Compound & Case & Theory & Remark & Result \\
\hline
one He atom on free-standing single-layer 1H-MoS$_{2}$ bearing one top-face O-for-S substitution & - & RPBE-D3(0) on r²SCAN+rVV10 geometries & r2SCAN+rVV10 missed its lab check on the few such cases measured & adsorption energy (in its physisorption well on the upper side, negative if bound) -0.033 eV \\
atomic Si adsorbed on stepped Ru(10$\bar{1}$5) & 1.0 Si atoms per nm², energetically preferred site & RPBE on rescaled rev-vdW-DF2 geometries & the same calculation in rev-vdW-DF2 missed its lab check on pure metals & adsorption energy (Si taken from solid Si, negative if exothermic) -1.92 eV \\
clean GaP(110) slab & reaction As2(g) → As2* (adsorption of a growth species), 1.25 nm² supercell & r²SCAN+rVV10 & not checked against measurements & adsorption energy (negative if bound) -1.42 eV \\
atomic S on the Ni-terminated δ-Ni2Si(100) surface & axes b < a < c, 1.9 S atoms/nm², most stable site & rev-vdW-DF2 & this method missed its lab check on pure metals; the clean slab may be magnetic & adsorption energy (S taken from gaseous H2S minus H2, negative if exothermic) -1.55 eV \\
(111)A-oriented InP with a clean 2×2 surface & reaction P2(g) → P2* (adsorption of a growth species), 1.80 nm² surface cell & rev-vdW-DF2//r²SCAN+rVV10 & not checked against measurements & adsorption energy (negative if bound) -0.94 eV \\
one CH$_{4}$ molecule on free-standing monolayer h-BN with a pyrene-shaped 16-atom pore (four fused rings) whose 10 edge atoms are each terminated by one H & the defect, once relaxed, is different on its two sides, one of which is termed upper & r²SCAN+rVV10 & r2SCAN+rVV10 missed its lab check on the few such cases measured & adsorption energy (in its physisorption well on the way in from above, negative if bound) -0.181 eV \\
one CH$_{4}$ molecule on free-standing graphene with a hexagonal pore made by removing one C6 ring & - & rev-vdW-DF2 on r²SCAN+rVV10 geometries & r2SCAN+rVV10 missed its lab check on the few such cases measured; the molecule can also react with the sheet & adsorption energy (in its physisorption well, negative if bound) -0.125 eV \\
one Xe atom on free-standing monolayer h-BN with a 16-atom hole (four rings, fused as in pyrene) whose 10 rim atoms each carry one H & the defect, once relaxed, is different on its two sides, one of which is termed upper & rev-vdW-DF2 on r²SCAN+rVV10 geometries & r2SCAN+rVV10 missed its lab check on the few such cases measured & adsorption energy (in its physisorption well on the upper side, negative if bound) -0.161 eV \\
one He atom on free-standing monolayer h-BN with a 16-atom hole (four rings, fused as in pyrene) whose 10 rim atoms each carry one H & the defect, once relaxed, is different on its two sides, one of which is termed upper & rev-vdW-DF2 on r²SCAN+rVV10 geometries & r2SCAN+rVV10 missed its lab check on the few such cases measured & adsorption energy (in its physisorption well on the upper side, negative if bound) -0.021 eV \\
P_ad on the (100) face of Rh & 1.7 P atoms per nm², energetically preferred site & RPBE on rescaled rev-vdW-DF2 geometries & the same calculation in rev-vdW-DF2 missed its lab check on pure metals & adsorption energy (P taken from gaseous PH3 minus 3/2 H2, negative if exothermic) -2.50 eV \\
atomic B on the Mo(111) surface & 1.9 B atoms/nm², most stable site & rev-vdW-DF2 & this method missed its lab check on pure metals & adsorption energy (B taken from gaseous BH3 minus 3/2 H2, negative if exothermic) -1.14 eV \\